Simulation summary

## CsRb2Ca2Cl7 [I4/mmm]
r²SCAN+rVV10 results
electron density-of-states effective mass: 0.48 mₑ
effective density of states at the conduction band edge at 300 K: 8.2e+18 cm^-3
energy separation to the next conduction band: 0.18 eV
effective hole mass: 5.1 mₑ
effective hole mass for density of states calculations: 5.8 mₑ
effective density of states in the valence band at 300 K: 3.5e+20 cm^-3

## Cd1 Cl6 Er1 Tl1 [P-31c]
r²SCAN+rVV10 results
electron density-of-states effective mass: 0.77 mₑ
effective density of states at the conduction band edge at 300 K: 1.7e+19 cm^-3
energy separation to the next conduction band: 0.14 eV
effective hole mass: 1.3 mₑ
effective hole mass for density of states calculations: 2.4 mₑ
effective density of states in the valence band at 300 K: 9.3e+19 cm^-3

## Cu1 Li1 S3 U1 [Cmcm]
r2SCAN meta-GGA results
electron density-of-states effective mass: 2.5 mₑ
effective density of states at the conduction band edge at 300 K: 1e+20 cm^-3
separation between the lowest conduction band and the next one of the same spin: 0.28 eV
E$_{CBM}$(opposite spin) − E$_{CBM}$: 1.01 eV
effective hole mass: 6.9 mₑ
effective hole mass for density of states calculations: 6.8 mₑ

## MoP2O7 [C2/c]
r²SCAN+U results
electron density-of-states effective mass: 7.6 mₑ
effective density of states at the conduction band edge at 300 K: 5.2e+20 cm^-3
separation between the lowest conduction band and the next one of the same spin: 0.00 eV
E$_{CBM}$(opposite spin) − E$_{CBM}$: 1.19 eV
effective hole mass: 5.0 mₑ
effective hole mass for density of states calculations: 3.7 mₑ

## SrCdGeSe4 [Ama2]
r²SCAN+rVV10 results
electron density-of-states effective mass: 0.45 mₑ
effective density of states at the conduction band edge at 300 K: 7.7e+18 cm^-3
energy separation to the next conduction band: 0.76 eV
effective hole mass: 0.74 mₑ
effective hole mass for density of states calculations: 0.90 mₑ
effective density of states in the valence band at 300 K: 2.1e+19 cm^-3

## anapaite (Ca$_2$Fe(PO$_4$)$_2$·4H$_2$O)
r²SCAN+U results
electron density-of-states effective mass: 19 mₑ
effective density of states at the conduction band edge at 300 K: 2e+21 cm^-3
separation between the lowest conduction band and the next one of the same spin: 0.02 eV
E$_{CBM}$(opposite spin) − E$_{CBM}$: 0.33 eV
effective hole mass for density of states calculations: 28 mₑ
effective density of states in the valence band at 300 K: 3.6e+21 cm^-3

## RbLiBeF4 [P63]
r2SCAN meta-GGA results
electron density-of-states effective mass: 0.61 mₑ
effective density of states at the conduction band edge at 300 K: 1.2e+19 cm^-3
energy separation to the next conduction band: 1.33 eV
effective hole mass: 13 mₑ
effective hole mass for density of states calculations: 25 mₑ
effective density of states in the valence band at 300 K: 3.1e+21 cm^-3

## Sr2MnGe2O7 [P-421m]
r²SCAN+U results
electron density-of-states effective mass: 0.43 mₑ
effective density of states at the conduction band edge at 300 K: 7e+18 cm^-3
separation between the lowest conduction band and the next one of the same spin: 1.94 eV
effective hole mass for density of states calculations: 19 mₑ
effective density of states in the valence band at 300 K: 2e+21 cm^-3
energy separation to the next valence band of the same spin: 0.13 eV

## ordered W$_{0.75}$Mo$_{0.25}$Se$_{0.5}$S$_{1.5}$ [P3m1]
r²SCAN+rVV10 results
electron density-of-states effective mass: 1.3 mₑ
effective density of states at the conduction band edge at 300 K: 3.7e+19 cm^-3
energy separation to the next conduction band: 0.34 eV
effective hole mass: 0.85 mₑ
effective hole mass for density of states calculations: 0.92 mₑ
effective density of states in the valence band at 300 K: 2.2e+19 cm^-3

## Br2 O11 Te6 [Cmcm]
r²SCAN+rVV10 results
electron density-of-states effective mass: 1.4 mₑ
effective density of states at the conduction band edge at 300 K: 4.4e+19 cm^-3
energy separation to the next conduction band: 0.09 eV
effective hole mass: 1.6 mₑ
effective hole mass for density of states calculations: 1.8 mₑ
effective density of states in the valence band at 300 K: 6.3e+19 cm^-3

## KMn3FeO8 [Cm]
r²SCAN+U results
electron density-of-states effective mass: 6.9 mₑ
effective density of states at the conduction band edge at 300 K: 4.6e+20 cm^-3
separation between the lowest conduction band and the next one of the same spin: 0.04 eV
effective hole mass: 6.6 mₑ
effective hole mass for density of states calculations: 8.6 mₑ
effective density of states in the valence band at 300 K: 6.4e+20 cm^-3

## Al1 F6 H6 K1 O2 [Pa-3]
r2SCAN meta-GGA results
electron density-of-states effective mass: 0.57 mₑ
effective density of states at the conduction band edge at 300 K: 1.1e+19 cm^-3
energy separation to the next conduction band: 1.87 eV
effective hole mass: 38 mₑ
effective hole mass for density of states calculations: 34 mₑ
effective density of states in the valence band at 300 K: 5e+21 cm^-3

## Cl4 Co1 Na1 Tl1 [P2$_1$/m]
r²SCAN+U+rVV10 results
electron density-of-states effective mass: 14 mₑ
effective density of states at the conduction band edge at 300 K: 1.3e+21 cm^-3
separation between the lowest conduction band and the next one of the same spin: 0.00 eV
effective hole mass: 2.9 mₑ
effective hole mass for density of states calculations: 4.2 mₑ
effective density of states in the valence band at 300 K: 2.1e+20 cm^-3

## C6H5FN2O2 [P21/c]
r²SCAN+rVV10 results
electron density-of-states effective mass: 4.7 mₑ
effective density of states at the conduction band edge at 300 K: 2.5e+20 cm^-3
energy separation to the next conduction band: 0.00 eV
effective hole mass: 4.1 mₑ
effective hole mass for density of states calculations: 9.5 mₑ
effective density of states in the valence band at 300 K: 7.3e+20 cm^-3

## RbKPbO3 [C2/c]
r2SCAN meta-GGA results
electron density-of-states effective mass: 0.52 mₑ
effective density of states at the conduction band edge at 300 K: 9.3e+18 cm^-3
energy separation to the next conduction band: 2.00 eV
effective hole mass: 4.9 mₑ
effective hole mass for density of states calculations: 7.5 mₑ
effective density of states in the valence band at 300 K: 5.2e+20 cm^-3

## K3Ti2Cl9 [Cmc21]
r²SCAN+U+rVV10 results
electron density-of-states effective mass: 6.2 mₑ
effective density of states at the conduction band edge at 300 K: 3.9e+20 cm^-3
separation between the lowest conduction band and the next one of the same spin: 0.08 eV
effective hole mass: 7.8 mₑ
effective hole mass for density of states calculations: 4.9 mₑ
effective density of states in the valence band at 300 K: 2.7e+20 cm^-3

## CsRbRuF6 [P312]
r2SCAN meta-GGA results
electron density-of-states effective mass: 22 mₑ
effective density of states at the conduction band edge at 300 K: 2.6e+21 cm^-3
separation between the lowest conduction band and the next one of the same spin: 0.00 eV
E$_{CBM}$(opposite spin) − E$_{CBM}$: 1.85 eV
effective hole mass for density of states calculations: 16 mₑ
effective density of states in the valence band at 300 K: 1.6e+21 cm^-3

## Ba3Zn5Sc2O11 [F-43m]
r2SCAN meta-GGA results
electron density-of-states effective mass: 0.46 mₑ
effective density of states at the conduction band edge at 300 K: 7.7e+18 cm^-3
energy separation to the next conduction band: 1.36 eV
effective hole mass: 2.9 mₑ
effective hole mass for density of states calculations: 8.3 mₑ
effective density of states in the valence band at 300 K: 5.9e+20 cm^-3

## C$_7$H$_7$N$_3$O$_2$ [Pc]
r²SCAN+rVV10 results
electron density-of-states effective mass: 4.6 mₑ
effective density of states at the conduction band edge at 300 K: 2.5e+20 cm^-3
energy separation to the next conduction band: 0.06 eV
effective hole mass: 11 mₑ
effective hole mass for density of states calculations: 12 mₑ
effective density of states in the valence band at 300 K: 1.1e+21 cm^-3

## In1 K1 O8 Se2 [R-3]
r2SCAN meta-GGA results
electron density-of-states effective mass: 0.55 mₑ
effective density of states at the conduction band edge at 300 K: 1e+19 cm^-3
energy separation to the next conduction band: 1.65 eV
effective hole mass: 5.6 mₑ
effective hole mass for density of states calculations: 9.8 mₑ
effective density of states in the valence band at 300 K: 7.7e+20 cm^-3

## Cl1 Cs1 Se2 Th1 [P2$_1$/m]
r²SCAN+rVV10 results
electron density-of-states effective mass: 1.9 mₑ
effective density of states at the conduction band edge at 300 K: 6.4e+19 cm^-3
energy separation to the next conduction band: 0.27 eV
effective hole mass: 2.0 mₑ
effective hole mass for density of states calculations: 3.5 mₑ
effective density of states in the valence band at 300 K: 1.7e+20 cm^-3

## K2ZnCr4O14·2H2O [P-1]
r2SCAN meta-GGA results
electron density-of-states effective mass: 8.4 mₑ
effective density of states at the conduction band edge at 300 K: 6.1e+20 cm^-3
energy separation to the next conduction band: 0.01 eV
effective hole mass: 16 mₑ
effective hole mass for density of states calculations: 12 mₑ
effective density of states in the valence band at 300 K: 9.9e+20 cm^-3

## Bi2 Co1 Hf2 Ir1 [Pm]
r2SCAN meta-GGA results
electron density-of-states effective mass: 0.14 mₑ
effective density of states at the conduction band edge at 300 K: 1.3e+18 cm^-3
energy separation to the next conduction band: 0.45 eV
effective hole mass: 0.62 mₑ
effective hole mass for density of states calculations: 1.0 mₑ
effective density of states in the valence band at 300 K: 2.5e+19 cm^-3

## CsCdBrCl2 [P4/mmm]
r²SCAN+rVV10 results
electron density-of-states effective mass: 0.25 mₑ
effective density of states at the conduction band edge at 300 K: 3.1e+18 cm^-3
energy separation to the next conduction band: 4.04 eV
effective hole mass: 0.76 mₑ
effective hole mass for density of states calculations: 1.2 mₑ
effective density of states in the valence band at 300 K: 3.2e+19 cm^-3